DFT results

r2SCAN meta-GGA run on Ca-doped, O-deficient Pca2_1 ZrO₂ with Ca on 3.12% of cation sites and O vacancies on 1.56% (charge-compensating) plus 1.56% (uncompensated) of the O sites, zero pressure, single Zr₃₁CaO₆₂ SQS realization, uniform (no nucleation or domain walls) switching via Pbcm with through-plane O displacement past the cations (remark: the same calculation in r2SCAN+rVV10 missed its lab check; real films switch at far lower fields) finished: intrinsic E_c from the steepest slope of the path (forward) = 14.7 MV/cm, backward-switching intrinsic E_c, from the steepest gradient of the energy–polarization path = 14.6 MV/cm
HSE06 + Boltzmann transport with a constant relaxation time run on Ni2Zn3Si in Fd-3m, r2SCAN structure (remark: the same calculation in r2SCAN missed its lab check on Hall coefficients for a constant mean free path) finished: ordinary low-field Hall coefficient R_H at 295 K (negative for electrons) = 1.23 ×10⁻¹⁰ m³/C
harmonic transition-state theory on r2SCAN+rVV10//rev-vdW-DF2 run on Ta(C₂H₅)F₄(a) + H(a) → TaF₄(a) + C₂H₆(a) on Al₃Ta(110) (Al-terminated) (remark: the same calculation in rev-vdW-DF2 missed its lab check on barriers; a lower minimum lies just before the saddle) finished: base-10 logarithm of the per-site forward rate constant in s⁻¹ at 200 °C and unit coverages = 8.0, base-10 logarithm of the per-site forward rate constant in s⁻¹ at 300 °C and unit coverages = 8.9, base-10 logarithm of the per-site forward rate constant in s⁻¹ at 400 °C and unit coverages = 9.6
HSE06 hybrid DFT run on O-for-S substitution in a freestanding monolayer of GaS (remark: such sites, shapes and spins missed their lab check) finished: net spin polarization N_↑ − N_↓ in the 0 charge state = 0.0 μ_B, nearest-neighbor distance of the O atom (to Ga) in the 0 charge state = 1.95 Å, atomic charge of O by Bader partitioning, total charge 0 = -1.31 e, net spin polarization N_↑ − N_↓ in the -1 charge state = 1 μ_B, nearest-neighbor distance of the O atom (to Ga) in the -1 charge state = 1.95 Å, atomic charge of O by Bader partitioning, total charge -1 = -1.31 e
r2SCAN+rVV10//rev-vdW-DF2 run on BH₂OC(CH₃)(CHC(CH₃)(O)) on Rh(211) (remark: the same calculation in rev-vdW-DF2 missed its lab check; some starts fell apart, so it may be short-lived; the slab's lower magnetic state isn't used) finished: adsorption energy, with more negative values meaning stronger binding = -3.22 eV, energy of formation from BH₃(g), H₂O(g), CH₄(g) and H₂(g) = 1.04 eV
DD-PBE0 run on one N atom replacing one O atom in amorphous In-Ga-Zn oxide (In:Ga:Zn atomic ratio 10:1:1), at the oxygen site whose three bonds to indium measured 2.01, 2.12 and 2.14 Å before defect formation (remark: a learned potential made the glass; not checked against measurements, and a related check on crystals missed; a single hole may be bound too weakly; one site in one model) finished: effective two-electron correlation energy (U_eff) = 0.21 eV
HSE06 ΔSCF on r2SCAN geometries run on InGaZnO₄ in the amorphous phase, nearest metal to an H on metal at an O vacancy holding one H (charge +1) (remark: not checked against measurements; a learned potential made the glass; without the cell's charged background, about 0.2 eV higher per unit of positive charge; some sites aren't minima in HSE06; some sites include a lasting rearrangement of the glass) finished: mean In 3d core-level binding-energy shift over 9 In sites (relative to the In mean in the defect-free film) = 0.19 eV, In 3d BE shift vs. the defect-free film's In mean (lowest of 9 In sites) = -0.11 eV, In 3d core-level shift (CLS) from the mean In 3d BE of the defect-free film, maximum across the 9 sites that are In = 0.74 eV, site-averaged indium 3d core-electron binding energy shift (ΔCEBE) for the 4 sites bonded to 4 oxygen and 1 hydrogen atoms, relative to the indium mean in the defect-free film = 0.38 eV, site-averaged indium 3d core-electron binding energy shift (ΔCEBE) for the 4 sites bonded to 5 oxygen and 1 hydrogen atoms, relative to the indium mean in the defect-free film = 0.02 eV, mean Zn 2p core-level binding-energy shift over 17 Zn sites (relative to the Zn mean in the defect-free film) = 0.36 eV
r2SCAN+rVV10 run on Hf₀.₅Zr₀.₅O₂ (polar orthorhombic, No. 29) doped with Ga and Ta on 12.5% and 12.5% of the cation sites respectively, at zero stress, one Hf₁₂Zr₁₂Ga₄Ta₄O₆₄ SQS realization, spatially uniform switching, roles of polar and spacer layers exchanged (remark: this method missed its lab check; another path to the same state is lower; real films switch at far lower fields) finished: intrinsic E_c from the steepest slope of the path (forward) = 6.5 MV/cm, backward-switching intrinsic E_c, from the steepest gradient of the energy–polarization path = 5.6 MV/cm
r2SCAN+rVV10 run on epitaxial Fe strained to the in-plane lattice of Pd(111) (remark: this method missed its lab check on wetting; the slab's magnetism may be an artefact) finished: formation energy per atom of monolayer 1 relative to the unstrained bulk metal (negative = wetting) = 0.22 eV, formation energy per atom of monolayer 2 relative to the unstrained bulk metal = 0.08 eV, formation energy per atom of monolayer 3 relative to the unstrained bulk metal = 0.13 eV, γ(1 ML/substrate) − γ(bare substrate), with μ_metal = E_bulk = 0.55 J/m2, cohesive energy per atom of the first monolayer on the substrate, including film–substrate bonding, vs. free atoms (positive = bound) = 4.66 eV, energy per atom for the first ML to go subsurface, under the outermost substrate layer = -0.72 eV
r2SCAN+rVV10+SOC run on single oxygen atom adsorbed on a suspended TiS₃ monolayer (remark: the same atoms are lower as another defect; such values missed their lab check) finished: charge-state transition level (+/0) referenced to the VBM = -0.08 eV, charge-state transition level (+/0) under the CBM = 0.60 eV, absolute (+1/0) transition level (vacuum level = 0) = -5.66 eV
transition-state theory on r2SCAN+rVV10 run on bare Ru(0001), reaction HfI4 → HfI3* + I* at a full inhibitor layer of butylphosphonic acid (bound by BuPO3H2 → PC4H10O3* + ½ H2; 5.7 per nm²), less one molecule per cell,, 1.57 nm² cell, gas at 10 Pa (remark: not checked against measurements; from a constrained structure, not a true saddle; includes a rearrangement of the surface; the inhibitors move aside, over an unknown barrier; the reference layer relaxed to a lower form; the top may be a constrained point on the way into the layer; with estimated vibrations) finished: lg(r_net / s⁻¹) per site, competing pathways excluded, T = 150 °C = -20.7, lg(r_net / s⁻¹) per site, competing pathways excluded, T = 250 °C = -17.1, lg(r_net / s⁻¹) per site, competing pathways excluded, T = 350 °C = -14.7
HSE06 on r2SCAN geometries run on amorphous In-Ga-Zn-O (In:Ga:Zn = 5:1:3), O atom (of a hydroxyl; neighbours Zn at 2.02 Å (which has 4 O), In at 2.30 Å (5 O), In at 2.55 Å (6 O); H at 0.975 Å; 0.97 Å from the defect) at interstitial H (charge -1; as a hydroxyl; nearest metals Zn at 2.6 Å, In at 2.6 Å, Zn at 3.0 Å, In at 3.0 Å and In at 3.2 Å) (remark: such values missed their lab check; a learned potential made the glass; it may ionize in a larger cell; metals trap two of the electrons, and in HSE06 such forms are almost never as stable as charge +1; includes a lasting rearrangement of the glass) finished: ¹⁷O quadrupole coupling constant (C_Q) = -5.80 MHz, asymmetry parameter η of the electric field gradient tensor = 0.39